According to SevenNet-0 (machine-learned potential), Ba3SrCa2Tc2O12 in P-4 has a cell volume per atom of 15.0 Å3/atom.
At the SevenNet-0+D3(BJ) (machine-learned potential) level, Cd2STe in Pmc21 shows a cell volume per atom of 29.5 Å3/atom.